DFT results

At the r2SCAN+D3(BJ)-ATM+SOC level, a neutral vacant Ti site (site 1 of 3) in CNTiW in P3, trigonal (36-atom cell) shows a density of electronic states g(E) within roughly 0.4 eV on either side of the Fermi level of 0.339 states/eV per atom.

According to N12, Nb2Sb2Ti3Zr in I4mm, tetragonal has a density of electronic states g(E) within roughly 0.4 eV on either side of the Fermi level of 0.785 states/eV per atom and an enthalpy of mixing ΔH_mix from the P4/mmm end members Ti2NbSb and Zr2NbSb of 25.84 meV atom⁻¹.

According to PBEsol, AsSb5Y6 in C2/m, monoclinic has a density of electronic states g(E) within roughly 0.4 eV on either side of the Fermi level of 0.170 states/eV per atom, a modulus of rigidity (Hill average) of 39.20 GPa, a Hill-averaged Young's modulus of 98.55 GPa, an isotropic Poisson ratio (VRH) of 0.257, a longitudinal sound velocity vl (polycrystalline) of 4.445 km/s and a transverse wave speed cT in a polycrystalline solid of 2.543 km/s.

At the LDA level, Si substituting for Ge in La2Ni4GeP3 in P-4m2 (1 in 4) shows a density of electronic states g(E) within roughly 0.4 eV on either side of the Fermi level of 0.535 states/eV per atom.

According to PBEsol, Si substituting for Ga in Pd7GaAs2 in I4/mmm (1 in 5) has a density of electronic states g(E) within roughly 0.4 eV on either side of the Fermi level of 0.355 states/eV per atom.

At the BEEF-vdW level, CN4NbZr4 in Cm, monoclinic shows a density of electronic states g(E) within roughly 0.4 eV on either side of the Fermi level of 0.361 states/eV per atom.

At the r2SCAN level, a neutral Cu vacancy (next to 8 Au and 6 Cu) in Au5Cu4Al in P4/mmm (40-atom cell) shows a density of electronic states g(E) within roughly 0.4 eV on either side of the Fermi level of 0.277 states/eV per atom.

At the HISS level, D022 NbPd3 in I4/mmm, tetragonal shows a density of electronic states g(E) within roughly 0.4 eV on either side of the Fermi level of 0.338 states/eV per atom.

At the HSE06 level, a neutral W-on-V antisite (site 2 of 6) in V14WMo in Cmmm (32-atom cell) shows a density of electronic states g(E) within roughly 0.4 eV on either side of the Fermi level of 1.077 states/eV per atom.

At the LDA level, a neutral vacant As site (site 3 of 3) in As5PY6 in C2/m, monoclinic (36-atom cell) shows a density of electronic states g(E) within roughly 0.4 eV on either side of the Fermi level of 0.227 states/eV per atom.

At the HSE06 level, Ba2CaMg3 in P4/mmm, tetragonal shows a density of electronic states g(E) within roughly 0.4 eV on either side of the Fermi level of 0.788 states/eV per atom.

At the BEEF-vdW level, MoS10Ta4 in R3m, rhombohedral shows a density of electronic states g(E) within roughly 0.4 eV on either side of the Fermi level of 0.515 states/eV per atom.

At the PBEsol level, BCaNi3Pd in P6/mmm, hexagonal shows a density of electronic states g(E) within roughly 0.4 eV on either side of the Fermi level of 0.574 states/eV per atom.

At the HSE06 level, L21 Co2MnSi shows a density of electronic states g(E) within roughly 0.4 eV on either side of the Fermi level of 0.269 states/eV per atom, a spin polarization near EF of 30.19 % and a maximum site-projected spin moment of 3.460 μ_B. In the lab, it shows an ordered moment of 3.6 μB (L21, for Mn).

According to optB88-vdW, Hf4InGa in P4/mcc has a density of electronic states g(E) within roughly 0.4 eV on either side of the Fermi level of 1.056 states/eV per atom.

At the vdW-DF2 level, BNbNi in P-62m, hexagonal shows a density of electronic states g(E) within roughly 0.4 eV on either side of the Fermi level of 0.596 states/eV per atom.

At the r2SCAN+rVV10 level, a neutral vacant Co site (next to 6 Co, 3 Ni and 3 Pd) in Co3Ni2Pd in P-6m2, hexagonal (54-atom cell) shows a density of electronic states g(E) within roughly 0.4 eV on either side of the Fermi level of 0.979 states/eV per atom, a spin polarization near EF of -69.74 % and a maximum site-projected spin moment of 2.089 μ_B.

At the HSE06 level, a neutral vacant Se site (site 1 of 2) in Sc4Se3Te in Pmmm, orthorhombic (32-atom cell) shows a density of electronic states g(E) within roughly 0.4 eV on either side of the Fermi level of 0.525 states/eV per atom.

According to r2SCAN+SOC, Ga3Hf3Ta2 in P63/mcm, hexagonal has a density of electronic states g(E) within roughly 0.4 eV on either side of the Fermi level of 0.505 states/eV per atom.

At the HSE06 level, a neutral Ge-on-Zn antisite defect (5-fold site) in Ga4GeSr2Zn3 in P-4m2, tetragonal (30-atom cell) shows a density of electronic states g(E) within roughly 0.4 eV on either side of the Fermi level of 0.263 states/eV per atom.

According to MN12-L, RhPt4Cu7 in P-3m1 has a density of electronic states g(E) within roughly 0.4 eV on either side of the Fermi level of 0.521 states/eV per atom.

According to r2SCAN, Pt-site Ir in Cu3Au-type MnPt3 (16.7% Ir) has a density of electronic states g(E) within roughly 0.4 eV on either side of the Fermi level of 0.726 states/eV per atom, a spin polarization near EF of 28.19 %, a net μ_spin per cell of 8.492 μ_B and a maximum site-projected spin moment of 3.925 μ_B.

At the WC level, a neutral Pt vacancy (next to 3 Co, 4 Fe, 1 Ni and 4 Pt) in Fe3Co2Pt3Ni4 in Pm (24-atom cell) shows a density of electronic states g(E) within roughly 0.4 eV on either side of the Fermi level of 0.876 states/eV per atom, a spin polarization near EF of -51.64 %, a net μ_spin per cell of 31.4 μ_B and a maximum site-projected spin moment of 2.944 μ_B.

At the HLE17 level, Au substituting for Pd (site 1 of 2) in Hf5Pd3 in P4/mmm (1 in 12) (remark: doubtful: the average over energy may be far from the value at the Fermi level itself, and can even change the other way) shows a density of electronic states g(E) within roughly 0.4 eV on either side of the Fermi level of 0.861 states/eV per atom.